DFT results

Calculations on neutral Vac_Pd (site 3 of 4) in Sn2Pd9Hf (space group P4/mmm) (24-atom simulation cell, with respect to the elemental phases) with MACE-MPA-0 (machine-learned potential) yield a formation energy of 1.3 eV.

Calculations on S_O (6-fold site) in K3NO3 (space group I4cm) (substituted fraction x = 1/12) with r2SCAN yield a lattice constant a of 7.310 Å, a lattice constant c of 10.84 Å, a mean distance from the doped site to its 6 nearest neighbours of 2.981 Å and a change in volume per atom of 8.942 %.